Simulation summary

monoclinic P5Sb [Cm]; r2SCAN+D3(BJ)-ATM+SOC; calculated E_LUMO − E_HOMO 0.000 eV
monoclinic NbS8Sn3 [P2/m], nanosheet, 1-layer; DFT-r2SCAN (remark: doubtful: it includes the strain energy of another functional's geometry); E_f -0.63 eV atom⁻¹
L12 AgPt3, Pd_Pt defect, substitution level 1/24; BEEF-vdW; density of states within about 0.4 eV of the Fermi energy 0.876 states/eV per atom
monoclinic AgLaSeTe [P2_1/c]; B3PW91; calculated largest eigenvalue gap in the neighborhood of the Fermi level 1.659 eV; calculated E_LUMO − E_HOMO 1.659 eV
MnRu3 [Pmmn]; PET-OMat-S (machine-learned potential); modulus of rigidity (Hill average) 151.6 GPa; E_Hill 373.4 GPa; ν_H 0.232; polycrystalline longitudinal sound velocity 6.192 km/s; aggregate shear-wave velocity V_S 3.659 km/s; θ_D from the mean sound velocity 511.5 K
SnSi4CGe4 [I-4m2], B substituting for C, 1 in 5; DFT-PBEsol; ΔE_sub -1.24 eV
Hf2TaSe6, neutral Hf vacancy in a sheet, 27-atom cell, from the pure elements; vdW-DF-cx (remark: doubtful: it includes the strain energy of another functional's geometry); defect formation enthalpy ΔH_f 5.03 eV
K2CuBr3 [Pnma], neutral K vacancy (7-fold site), 48-atom cell; DFT-PBEsol; net μ_spin per cell 1 μ_B; highest spin magnetic moment among all atomic sites 0.110 μ_B
V2Mo3 [R-3m], neutral Mo vacancy (next to 2 Mo and 6 V), 35-atom cell; DFT-PBEsol; density of states within about 0.4 eV of the Fermi energy 0.779 states/eV per atom
WMoGe4, (110) film, about 9 Å thick, with V for the outermost Mo; HSE12; density of states within about 0.2 eV of the Fermi energy 0.253 states/eV per atom; DOS spin polarization near E_F -31.73 %; highest spin magnetic moment among all atomic sites 2.661 μ_B
Mo2Ge3 [C2/m], neutral Ge vacancy (site 3 of 3), 30-atom cell; DFT-r2SCAN; density of states within about 0.4 eV of the Fermi energy 0.513 states/eV per atom
Ruddlesden-Popper Ba2O4Zr, W_Zr defect, substitution level 1/5; DFT-HSE06; calculated largest eigenvalue gap in the neighborhood of the Fermi level 2.746 eV; calculated E_LUMO − E_HOMO 1.101 eV; net μ_spin per cell 2 μ_B